Computed values

Crystal & Symmetry & Functional & Result \\
\hline
Cs2Li2TiSe4 & C222 & r2SCAN+rVV10 & Pugh's ratio B/G 1.54; longitudinal acoustic velocity 3.06 km/s; sound velocity v$_T$ (shear mode) 1.81 km/s; mean sound velocity v$_m$ 2.00 km/s; characteristic Debye temperature Θ 192 K; κ$_{min}$ 0.39 W/mK \\
OsPa$_2$Si$_2$ & Immm & DFT-r2SCAN & C$_{abs}$/V of a small sphere in water (400–700 nm) 14 μm²/μm³; C$_{abs}$/V of a small sphere in water (700–1350 nm) 4.1 μm²/μm³ \\
Al$_3$Sc$_3$Si$_2$Zn & P$\bar{6}$2m & DFT-r2SCAN & Si 3p orbital occupancy per atom 3.2; occupied Si 3p band centre relative to E$_F$ -3.33 eV \\
PdPt8Cu2 & C2/m & DFT-r2SCAN & total DOS at the Fermi energy calculated with SOC 1.07 per eV per atom \\
ScY$_2$Zn$_6$ & P6/mmm & DFT-r2SCAN & yttrium electric field gradient (V$_{zz}$) -2.99 ×10²¹ V/m²; EFG asymmetry (Y) 0.00; scandium electric field gradient (V$_{zz}$) -1.61 ×10²¹ V/m²; EFG asymmetry (Sc) 0.00; magnitude of C$_Q$(Sc) 8.59 MHz; highest zero-field quadrupole resonance frequency of the Sc nuclei 1.84 MHz \\
C$_3$H$_9$Cl$_3$MnN$_2$O$_2$ & Pca2$_1$ & r2SCAN+U+rVV10 shifted to the HSE06 gap & E$_{onset}$ (direct absorption, α = 1/μm) 5.29 eV; theoretical onset–gap separation (E$_{onset}$ − E$_{gap}$) 0.06 eV; E$_{onset}$ (direct absorption, α = 10/μm) 6.28 eV; direct absorption coefficient at 589 nm 0.00 per μm; limiting efficiency of a 0.5-micrometre-thick solar cell based on the direct absorption spectrum 0.0 % \\
Al$_{12}$Cu$_7$La$_2$ & P$\bar{3}$ & DFT-r2SCAN & G 39.5 GPa; elastic modulus 104 GPa; Poisson's coefficient ν 0.32; density 4.98 g/cm³; bulk modulus 97.4 GPa; elastic anisotropy index Aᵁ 1.3 \\
Ti4Fe7Ge6 & Im-3m & DFT-r2SCAN & unscreened Drude plasma energy 1.79 eV; lowest unscreened intraband plasma energy over electric-field directions 1.56 eV; lowest plasmon energy 19.10 eV; total solar absorptance of an opaque surface 45 %; T$_{vis}$ of a 10 nm film 23 %; mean ε2 over 800–2500 nm (interband only, no Drude term) 40 \\
CoIn$_3$La$_3$Si$_2$ & P$\bar{6}$2m & DFT-r2SCAN & lanthanum electric field gradient (V$_{zz}$) -4.07 ×10²¹ V/m²; EFG asymmetry (La) 0.72; magnitude of C$_Q$(La) 20.3 MHz; highest zero-field quadrupole resonance frequency of the La nuclei 4.10 MHz; cobalt electric field gradient (V$_{zz}$) 6.49 ×10²¹ V/m²; EFG asymmetry (Co) 0.00 \\
IrLa$_3$Pd$_2$Sn$_3$ & P$\bar{6}$2m & DFT-r2SCAN & average QTAIM atomic volume of La 22.0 Å^3; average QTAIM atomic volume of Ir 24.4 Å^3; average QTAIM atomic volume of Pd 25.0 Å^3; average QTAIM atomic volume of Sn 24.4 Å^3 \\
Sc12In3Al & P4/mmm & DFT-r2SCAN & K$_0$ 66 GPa \\
Sc4NiGe3 & Pmm2 & DFT-r2SCAN & theoretical bandgap energy 0.00 eV \\
HgK$_2$O$_4$Ti & C2 & DFT-r2SCAN & V/N 17.1 A^3/atom \\
Co$_2$SnTi$_2$ & R$\bar{3}$m & DFT-r2SCAN & nearest-neighbour spacing d(Co–Co) 2.53 Å; minimum Ti–Co interatomic distance 2.56 Å; minimum Co–Sn interatomic distance 2.68 Å \\
Ga$_2$InSb$_3$ & Cc & r2SCAN+rVV10 & stiffness coefficient c$_{46}$ -8.3 GPa \\
B-β CsI$_3$Sn & - & r2SCAN + spin-orbit coupling & valence-band spin splitting Δ$_v$ 0.00 meV; k-linear spin-splitting coefficient of the valence band 0.00 eV Å; SOC-induced conduction-band spin splitting 0.00 meV; k-linear conduction-band spin-splitting coefficient 0.00 eV Å \\